Calculated properties

Q: What does PBE give for the (110) facet of tetragonal BiPb in P4/mmm (12.5 Å film)?
A: The surface energy per unit area is 0.32 J m-2.

Task: estimate the MACE-MPA-0 (machine-learned potential) result for the (001) facet of tetragonal Ni₄LuP₂ in P4₂/mnm (8.9 Å film).
Answer: surface energy per unit area 1.81 J m-2

Task: estimate the PW91 result for the (001) surface of GeSiO4 in P21/c (9.4 Å film) (remark: doubtful: it includes the strain energy of another functional's geometry).
Answer: surface energy per unit area 1.60 J m-2

Task: estimate the PET-OMat-S (machine-learned potential) result for the (10-10) facet of L11 PtCo in R-3m (6.2 Å film).
Answer: surface energy per unit area 1.98 J m-2

Task: estimate the r2SCAN+SOC result for the (001) surface of LiAgF4 in P21/c (8.1 Å film) (remark: doubtful: it includes the strain energy of another functional's geometry).
Answer: surface energy per unit area 0.24 J m-2

Q: What does PBE give for the (100) facet of orthorhombic ordered Ta₀.₂₅Nb₀.₇₅N in Imm2 (4.4 Å film) (remark: doubtful: it includes the strain energy of another functional's geometry)?
A: The surface energy per unit area is 2.54 J m-2.

Task: estimate the LDA result for the (0001) facet of corundum-type Ti₂O₃ in R-3c (9.3 Å film) (remark: doubtful: it includes the strain energy of another functional's geometry).
Answer: surface energy per unit area 2.00 J m-2

Task: estimate the PBE result for the (110) facet of sphalerite-type CdTe (13.9 Å film) (remark: doubtful: it includes the strain energy of another functional's geometry).
Answer: surface energy per unit area 0.20 J m-2

Task: estimate the PBE result for the (11-20) facet of 2H-InCuO₂ in P6₃/mmc (5.0 Å film).
Answer: surface energy per unit area 0.83 J m-2

Q: What does PBE give for the (100) facet of orthorhombic PdPtSi₂ in Pmn2₁ (7.1 Å film) (remark: doubtful: it includes the strain energy of another functional's geometry)?
A: The surface energy per unit area is 1.56 J m-2.

Task: estimate the PBE result for the (110) facet of tetragonal MoTiN in I4₁md (7.4 Å film) (remark: doubtful: it includes the strain energy of another functional's geometry).
Answer: surface energy per unit area 2.83 J m-2

Q: What does PW91 give for the (110) surface of Sn2S3Se in Imm2 (5.2 Å film) (remark: doubtful: it includes the strain energy of another functional's geometry)?
A: The surface energy per unit area is 0.29 J m-2.

Q: What does PBE give for the (100) surface of MnFe6 in C2/m (13.3 Å film)?
A: The surface energy per unit area is 2.64 J m-2.

Q: What does r2SCAN give for the (001) facet of FeB-type TiSi in Pnma (5.0 Å film)?
A: The surface energy per unit area is 2.53 J m-2.

Q: What does revPBE give for the (10-10) surface of MoP in P63/mmc (5.5 Å film) (remark: doubtful: it includes the strain energy of another functional's geometry)?
A: The surface energy per unit area is 1.41 J m-2.

Task: estimate the PBEsol result for the (100) facet of orthorhombic ordered PbS₀.₅Se₀.₅ in Pmn2₁ (8.6 Å film).
Answer: surface energy per unit area 0.33 J m-2

Q: What does PBEsol give for the (100) facet of tetragonal ZnNiCaP₂ in I-4m2 (5.8 Å film)?
A: The surface energy per unit area is 0.98 J m-2.

Task: estimate the PBEsol result for the (0001) facet of ilmenite SnCdO₃ in R-3 (20.0 Å film).
Answer: surface energy per unit area 0.59 J m-2

Q: What does MACE-MPA-0 (machine-learned potential) give for the (001) facet of tetragonal SnAuCu in I4/mmm (6.5 Å film)?
A: The surface energy per unit area is 0.50 J m-2.

Q: What does PBEsol give for the (001) surface of Ni3Sn2Bi2 in C2/m (15.7 Å film)?
A: The surface energy per unit area is 0.79 J m-2.

Q: What does MACE-MPA-0 (machine-learned potential) give for the (111) facet of cubic Bi₂Au in Fm-3m (4.1 Å film)?
A: The surface energy per unit area is 0.30 J m-2.

Q: What does r2SCAN give for the (100) facet of tetragonal Pd₂SrP₂ in I4/mmm (8.4 Å film)?
A: The surface energy per unit area is 0.94 J m-2.

Task: estimate the PBEsol result for the (110) facet of orthorhombic Ni₂CoMn in Pmmm (8.1 Å film) (remark: not the ground state; doubtful).
Answer: surface energy per unit area 1.95 J m-2

Task: estimate the LDA result for the (11-20) facet of hexagonal IrMo in P-6m2 (4.1 Å film).
Answer: surface energy per unit area 3.39 J m-2